First-principles data

We ran LAK on r2SCAN geometries on an In atom (bonded to 5 O and 1 H; to 6 O without the defect; 2.07 Å from the defect) at an O vacancy holding two H (charge +2; as one H on metal and a hydroxyl; the missing O was bonded to 2 In, 1 Ga and 1 Zn; nearest metals Ga at 2.0 Å, In at 2.2 Å, Zn at 2.5 Å, In at 2.5 Å and Zn at 3.2 Å) in amorphous InGaZnO4 (remark: such values missed their lab check, which had only other elements; a learned potential made the glass) and found that its quadrupole coupling C_Q of ¹¹⁵In is 151 MHz.